DFT results

According to r2SCAN meta-GGA, half-Heusler MgPdSb (space group F-43m) has a magnetic moment of 0.00 μB per atom. According to r2SCAN meta-GGA, SrTh2N2F4 (space group I4/mmm, #139) has a magnetic moment of 0.00 μB per atom. According to r2SCAN meta-GGA, Li4Mg3O (space group P-3m1, #164) has a magnetic moment of 0.00 μB per atom. At the r2SCAN meta-GGA level, CaMg2Ag (space group Cmcm) shows a magnetic moment of 0.00 μB per atom. According to optB86b-vdW, PdTeSe (space group P3m1) has a magnetic moment of 0.00 μB per atom. According to r²SCAN+rVV10, Cs2LaLuS4 (space group P-3m1) has a magnetic moment of 0.00 μB per atom. At the r²SCAN+rVV10 level, KNbCl6 (space group R-3) shows a magnetic moment of 0.00 μB per atom. According to r2SCAN meta-GGA, YRu2B2 (space group P6_222, #180) has a magnetic moment of 0.00 μB per atom. According to r²SCAN+rVV10, K6Na(AsF6)7 (space group P-3, #147) has a magnetic moment of 0.00 μB per atom. According to r2SCAN meta-GGA, KBF4 (space group F-43m, #216) has a magnetic moment of 0.00 μB per atom. According to r²SCAN+rVV10, SrCaPd10H (space group Cmmm) has a magnetic moment of 0.00 μB per atom. According to DFT-LDA, Nb2IrPtSn2 (space group R3m, #160) has a magnetic moment of 0.00 μB per atom. According to r²SCAN+rVV10, LuRh2In (space group Fm-3m, #225) has a magnetic moment of 0.00 μB per atom. At the r2SCAN meta-GGA level, Cu6SnWS8 (space group F-43m, #216) shows a magnetic moment of 0.00 μB per atom. According to r²SCAN+rVV10, GaSe (space group C2/m, #12) has a magnetic moment of 0.00 μB per atom. According to HSE06+D3, Al2SnSb2 (space group Pnma) has a magnetic moment of 0.00 μB per atom. According to r2SCAN meta-GGA, Na2BaSn (space group Pmmn) has a magnetic moment of 0.00 μB per atom. At the r2SCAN meta-GGA level, LiPHF5 (space group P-1) shows a magnetic moment of 0.00 μB per atom. At the r2SCAN meta-GGA level, BaPr2ZnS5 (space group I4/mcm, #140) (remark: 4f moments left out) shows a magnetic moment of 0.00 μB per atom. According to r²SCAN+rVV10, ScNbN2 (space group P6_3/mmc, #194) has a magnetic moment of 0.00 μB per atom. At the r²SCAN+rVV10 level, SiBr2Cl4 (space group C2) shows a magnetic moment of 0.00 μB per atom. At the r2SCAN meta-GGA level, Ti3AuB4 (space group P-6m2, #187) (remark: the magnetic order is undecided) shows a magnetic moment of 0.04 μB per atom. At the r2SCAN meta-GGA level, ordered Mg2.5Hg0.5In1.5Al0.5 (space group P4mm, #99) shows a magnetic moment of 0.00 μB per atom. At the r²SCAN+rVV10 level, CsHfIO6 (space group Imma, #74) shows a magnetic moment of 0.00 μB per atom. According to r2SCAN meta-GGA, LiNbF6 (space group Fm-3m, #225) has a magnetic moment of 0.00 μB per atom. At the r²SCAN+rVV10 level, orthorhombic antiperovskite Ca3SiO (space group Pnma, #62) shows a magnetic moment of 0.00 μB per atom. At the vdW-DF3-opt2 level, ZrI2 (space group R3m, #160) shows a magnetic moment of 0.00 μB per atom. According to r2SCAN meta-GGA, Tb4N2Se3 (space group C2/m, #12) (remark: 4f moments left out) has a magnetic moment of 0.00 μB per atom. At the r²SCAN+U level, hexagonal FeInO3 (space group P6_3/mmc, #194) shows a magnetic moment of 0.00 μB per atom. At the r2SCAN meta-GGA level, Rb2KAlF6 (space group Fm-3m, #225) shows a magnetic moment of 0.00 μB per atom. According to vdW-DF-cx, SrCaCu2O4 (space group Amm2) has a magnetic moment of 0.00 μB per atom. According to r2SCAN meta-GGA, Ba3CaBr8 (space group P-43m) has a magnetic moment of 0.00 μB per atom.